First-principles data

Q: What does r2SCAN+rVV10 give for C2H4AgN3S2 (P21/c)?
A: The energy separation between the two highest valence bands is 0.00 eV.

Q: What does r2SCAN+rVV10 give for SrGa2I4 (C2/m)?
A: The energy separation between the two highest valence bands is 0.44 eV.

Task: estimate the r2SCAN+rVV10 result for Cs2RbPaS4 (P2/m).
Answer: energy separation between the two highest valence bands 0.32 eV

Task: estimate the r2SCAN meta-GGA result for RbAl(SeO4)2 (P-3m1).
Answer: energy separation between the two highest valence bands 0.00 eV

Q: What does r2SCAN meta-GGA give for Sr3W2O9 (C2/c)?
A: The energy separation between the two highest valence bands is 0.00 eV.

Q: What does r2SCAN+rVV10 give for Rb2MgCdBi2 (P-4m2)?
A: The energy separation between the two highest valence bands is 0.00 eV.

Q: What does r2SCAN meta-GGA give for BaOsO5 (Imm2)?
A: The energy separation between the two highest valence bands is 1.01 eV.

Q: What does r2SCAN+rVV10 give for Tl4Dy3BiS8 (R-3m)?
A: The energy separation between the two highest valence bands is 0.81 eV.